First-principles data

Crystal  Space group  System  Functional  Remark  Result  lab value
K2Ba3Pd4O8  Pm, #6  -  r2SCAN  -  volumetric mass density 5.52 g/cc; E_hull (compound itself excluded from the hull) 41 meV/atom; E_coh 4.35 eV atom⁻¹  -
La3Th4Ga3  P4/mbm  -  r2SCAN  -  ΔHf -0.3 eV atom⁻¹  -
Cr2Th3N6  I4/mmm, #139  u: 5.4, double counting: following, bands: pbesol, kelvin: 600  PBEsol+DMFT at 600 K with U = 5.4 eV, paramagnetic  -  theoretical paramagnetic-phase band gap from dynamical mean-field theory 0.0 eV; largest PM-state long-lived site magnetic moment along one axis calculated with DMFT 1.77 Bohr magnetons; largest equal-time local moment along one axis in DMFT 2.45 Bohr magnetons  -
Mn3NiSi(111)  P213, #198  -  r2SCAN  -  surface formation energy 1.9 J/m^2  -
Ta2Co3Si  Cmcm, #63  -  r2SCAN  -  ΔHf -0.4 eV atom⁻¹  -
NaMnO2  I-42d, #122  -  r2SCAN+U  -  theoretical band gap 1.1 eV  -
Ag2CdGeO4  C2/c, #15  -  r2SCAN  -  volumetric mass density 7.27 g/cc; E_hull (compound itself excluded from the hull) 3 meV/atom; E_coh 3.84 eV atom⁻¹  -
TaVSbTe6  P-1, #2  -  r2SCAN+rVV10  -  volumetric mass density 7.11 g/cc; E_hull (compound itself excluded from the hull) 49 meV/atom; E_coh 3.77 eV atom⁻¹; density of states at the Fermi energy 0.26 per eV per atom  -
Na2AgCr2O8  P-1, #2  -  r2SCAN+U  -  volumetric mass density 3.63 g/cc; E_hull (compound itself excluded from the hull) 6 meV/atom  -
RbYO2  R-3m, #166  -  r2SCAN  -  bulk modulus 88 GPa  -
CoRhBi3  Cmmm, #65  -  LDA  -  rigidity modulus 18 GPa; Young's modulus 50 GPa  -
CoBO3  R-3c, #167  -  r2SCAN  -  rigidity modulus 162 GPa; Young's modulus 397 GPa  -
BiPtAlSe4  P21/m, #11  -  r2SCAN+rVV10  -  volumetric mass density 6.64 g/cc; E_hull (compound itself excluded from the hull) 74 meV/atom; E_coh 3.89 eV atom⁻¹  -
KNbMoO6  Cc, #9  -  HSE06  -  theoretical minimum direct band gap 4.34 eV  -
CuAuGeSe3  P-1, #2  -  r2SCAN+rVV10  -  ΔHf -0.2 eV atom⁻¹  -
Sr2Gd2O5  R3m, #160  -  r2SCAN  -  atomic volume 16 A^3/atom  -
Sr2MgAlN3  Pc, #7  -  r2SCAN  -  volumetric mass density 3.34 g/cc; E_hull (compound itself excluded from the hull) 428 meV/atom; E_coh 3.99 eV atom⁻¹; density of states at the Fermi energy 0.18 per eV per atom  -
NaCu2ScF8  I422  -  the RPA on the spins' coupling (on r2SCAN+U's orbitals)  too small to rank the orders  energy of antiparallel relative to parallel spins in the random phase approximation 1 meV per magnetic atom  -
Lu2NiO4  Cccm  -  r2SCAN+U  -  ΔHf -2.8 eV atom⁻¹  -
luzonite Ga3AlAs4(310)  P-43m, #215  -  r2SCAN  -  surface formation energy 0.9 J/m^2  -
Mn4Te5  I4/m, #87  -  r2SCAN  -  atomic volume 26 A^3/atom  -
Co4Be3Ga2(010)  P4/mmm, #123  -  r2SCAN  -  surface formation energy 1.3 J/m^2  -
AuReN2  P63/mmc, #194  -  r2SCAN  -  volumetric mass density 14.55 g/cc; E_coh 5.18 eV atom⁻¹; density of states at the Fermi energy 0.138 per eV per atom  -
Nb2O5  C2221  -  r2SCAN+rVV10  -  total magnetic moment per atom 0.0 μB/atom  -
AlSi4C4N  R3m, #160  -  the RPA on formation and cohesion (on r2SCAN's orbitals)  -  E_f (RPA) -0.57 eV atom⁻¹; E_coh (RPA) 6.00 eV atom⁻¹  -
AgTeO3  R3  -  r2SCANh  -  ΔHf -0.7 eV atom⁻¹  -
Ba2Mn2O5  C2, #5  -  r2SCAN  -  maximal altermagnetic spin-splitting energy 0.20 eV; avg. altermagnetic splitting ΔE_avg 0.039 eV; altermagnetic (AM) stabilisation energy ΔE = min(E_non-AM) − min(EAM) 7.9 meV per magnetic atom  -
Zr5C4Sb  P63/mmc  -  PBEsol  -  volumetric mass density 7.13 g/cc; density of states at the Fermi energy 0.20 per eV per atom  -
CaPb3Se4  Pm-3m  (210) surface  r2SCAN+rVV10  -  surface formation energy 0.5 J/m^2  -
LaGaO3  P21/m  -  r2SCAN  -  volumetric mass density 6.09 g/cc; E_coh 5.72 eV atom⁻¹  LaGaO3 (perovskite, Pnma): density = 7.208 g/cm³ (from unit-cell volume)
Mn3FeB2  Fmm2, #42  double counting: fixed, bands: pbesol, kelvin: 600  PBEsol+DMFT at 600 K with a fixed double counting, paramagnetic  -  theoretical paramagnetic-phase band gap from dynamical mean-field theory 0.0 eV; DMFT quasiparticle mass enhancement m*/mb 2.48; Sommerfeld constant per formula unit calculated within DMFT 54.7 mJ/(mol K²); local magnetic moment at long times in dynamical mean-field theory 1.37 Bohr magnetons; DMFT instantaneous local magnetic moment 2.41 Bohr magnetons  -
Co4NiIr5  P2/m, #10  -  r2SCAN  -  total magnetic moment per atom 1.0 μB/atom  -